We ran r2SCAN on HSE06 geometries on Mn on Ga's site next to interstitial Be in wurtzite GaN (P63mc) (charge +1, spin 5/2, about Cs symmetry, nucleus: Ga with 4 N at 1.90 to 1.96 Å, 3.0 Å from the atom with the most spin, mean of 2 alike) (remark: the isotropic part lacks core polarization; in a test radical the isotropic part was over 25% off the all-electron value) and found that its gallium-69 contact hyperfine constant is 8.92 MHz and its ⁶⁹Ga anisotropic hyperfine parameter b (A∥ = a + 2b) is 0.77 MHz.